We ran HSEsol on Mg2Pt2SnO10H4 [R-3, No. 148] and found that its computed bandgap is 3.96 eV.
When SnIn2ZnN4 [Pmn2_1, No. 31] is calculated with DFT-HSE06, the computed bandgap is 0.99 eV.
When Nb3YO6 [P6_322, No. 182] is calculated with DD-RSH-CAM with spin-orbit coupling, the computed bandgap is 2.32 eV.
When ZnCuLiGeS4 [I-4, No. 82] is calculated with DFT-HSE06, the computed bandgap is 2.88 eV.
We ran r²SCAN+rVV10 on HfMg2O4 [R-3m, No. 166] and found that its computed bandgap is 4.61 eV.
When Rb6V2O9 [P2_1, No. 4] is calculated with DFT-HSE06, the computed bandgap is 4.91 eV.
We ran DFT-HSE06 on Na4W11Si18 [P4/nmm] and found that its computed bandgap is 0.00 eV.
We ran DFT-HSE06 on Cs2Sb2TeS3 [P-1, No. 2] and found that its computed bandgap is 2.05 eV.
When CdZnSn2O6 [Pmc21] is calculated with DFT-HSE06, the computed bandgap is 2.73 eV.
When InMnRu2 [I4/mmm, No. 139] is calculated with DFT-r2SCAN, the computed bandgap is 0.00 eV.
When In2RbCsTe4 [P4/nbm, No. 125] is calculated with r²SCAN+rVV10, the computed bandgap is 1.44 eV.
When GaSb3S6 [P2_1/m, No. 11] is calculated with G0W0 with spin-orbit coupling, the computed bandgap is 1.89 eV.
We ran HSE06+D3 on In7Bi3TlSbS18 [Pm, No. 6] and found that its computed bandgap is 2.28 eV.
We ran r²SCANh on Mo8SnBa23O48 [P1, No. 1] and found that its computed bandgap is 2.48 eV.
When hexagonal promethium sesquioxide is calculated with DFT-HSE06 (remark: 4f levels left out), the computed bandgap is 5.35 eV.
When arsenic(V) fluoride [P6_3/mmc, No. 194] is calculated with DFT-HSE06, the computed bandgap is 7.27 eV.